Calculated properties

* parallel bilayer of SnSe2 on GaSe midway between AbbA BcA and AbbA CaB stacking, site order bottom to top, uppercase = anion, coherently strained layers: rev-vdW-DF2 (remark: not checked against measurements; sensitive to the choice of valence shells) energy measured from the AbbA BcA stacking sequence 17.71 meV per unit cell, van der Waals gap (distance between facing atomic planes) 3.247 Å